According to PET-OMat-S (machine-learned potential), tetragonal yttrium platinum borocarbide (YPt2B2C) [I4/mmm] (remark: without LO-TO splitting) has a highest phonon wavenumber at q = 0 (without LO–TO splitting) of 1333 cm-1.
At the hybrid DFT (HSE06) level, monoclinic Cu2In2SSeTe2 [C2] shows a heat of formation of -0.49 eV per atom.
At the DFT (LDA) level, cubic LiRhSbY [F-43m] shows an average electron effective mass of 0.41 m0.
According to DFT-PBEsol, orthorhombic As2Ga3In3P4 [Pmm2] has a longitudinal sound velocity v_l (polycrystalline) of 4.969 km/s, a v_t (polycrystal) of 2.779 km/s and a θ_D from elastic constants of 321.4 K.